First-principles data

We ran r2SCAN's bands with HSE06's correction to the gap (with spin-orbit coupling) on CaAg2GeS4 (P-42m) (temperature: 600, carriers: electrons, doping: 19) and found that its theoretical band-gap energy (incl. SOC) is 1.89 eV.

When Cu2MgSnTe4 (I-42m) (temperature: 600, carriers: holes, doping: 19) is calculated with r2SCAN, the theoretical band-gap energy (incl. SOC) is 0.26 eV.

We ran r2SCANh on Ba8ZrTi7O24 (I4mm) and found that its theoretical band-gap energy (incl. SOC) is 3.11 eV, its crystal density is 6.05 g/cm^3 and its E_compound − E_competing phases is 5 meV per atom.

We ran HSE06 on Ga27As25N2 (P1) and found that its theoretical band-gap energy (incl. SOC) is 0.76 eV.

We ran HSE06 on Hf3TiSn4O12 (Pm) and found that its theoretical band-gap energy (incl. SOC) is 3.47 eV, its crystal density is 7.44 g/cm^3 and its E_compound − E_competing phases is 146 meV per atom.

We ran HSE06 on ZrTi3Sn4O12 (I4mm) and found that its theoretical band-gap energy (incl. SOC) is 2.49 eV, its crystal density is 5.43 g/cm^3 and its E_compound − E_competing phases is 136 meV per atom.

We ran HSE06 on V2Sb24O41 (P222) and found that its theoretical band-gap energy (incl. SOC) is 2.92 eV.

When silver bismuth tungstate (C2/m) (gap: HSE06, wavelength: 589, thickness: 500) is calculated with HSE06 (with r2SCAN's spin-orbit coupling added), the theoretical band-gap energy (incl. SOC) is 3.42 eV and the theoretical band gap indirectness with SOC (E_dir − Eg) is 0.13 eV.